Computed values

compound	symmetry	theory	result
Ag3Mg8InGa4Se16	P-4m2, No. 115	HSEsol	calculated energy gap 0.00 eV
ordered Mg0.2Zn0.8O(100) slab	Pna2_1, No. 33	r²SCAN	ionisation energy 5.77 eV